a mean-field microkinetic model on optB88-vdW//rev-vdW-DF2 (worse than guessing on published processes) run on thermal ALD of Ir on Ir(111) from Ir(CH2CHCH2)(CO)3, then O2, then CH3OH, doses: 10 Pa for 2 s then 100 Pa for 10 s then 100 Pa for 10 s, with 5 s purges (remark: this model missed its lab check; the model has no sink for the precursor's carbon, so any that stays limits growth; unlimited, CVD-like growth from an endless supply of gas, with solid C favoured) finished: net Ir gain per ALD cycle at a substrate temperature of 100 °C = 3.2 atoms/nm², net Ir gain per ALD cycle at a substrate temperature of 300 °C = 16 atoms/nm²